{"formula": "Mo3B2S9", "sg": "P-62m", "xc": "HSE", "calculated energy band gap [eV]": 1.73}
{"formula": "Sr2TiSiO6", "sg": "Fm-3m", "xc": "evGW0", "calculated energy band gap [eV]": 4.99}
{"formula": "CuSnF6", "sg": "P-1", "xc": "r²SCAN", "calculated energy band gap [eV]": 1.15}
{"formula": "LiScSiO4", "sg": "Pnma", "xc": "r²SCAN", "calculated energy band gap [eV]": 5.29}
{"formula": "SrNdNi2", "sg": "R3m", "xc": "r²SCAN", "remark": "4f levels left out", "calculated energy band gap [eV]": 0.00}
{"formula": "BaCu2Te2", "sg": "Pnma", "xc": "HSE", "calculated energy band gap [eV]": 1.23}
{"formula": "AgAuI2", "sg": "Ibam", "xc": "r²SCAN+rVV10", "calculated energy band gap [eV]": 1.92}
{"formula": "hexagonal YGaO3", "sg": "P63cm", "xc": "HSE", "calculated energy band gap [eV]": 4.74}
{"formula": "CaPtH4", "sg": "C2/c", "xc": "HSE", "calculated energy band gap [eV]": 2.72}
{"formula": "BaCeN2", "sg": "P4/nmm", "xc": "r²SCAN", "calculated energy band gap [eV]": 1.10}
{"formula": "NaTl2YF6", "sg": "Fm-3m", "xc": "HSE", "calculated energy band gap [eV]": 5.76}
{"formula": "MgInIO6", "sg": "P42nm", "xc": "r²SCAN+rVV10", "calculated energy band gap [eV]": 1.79}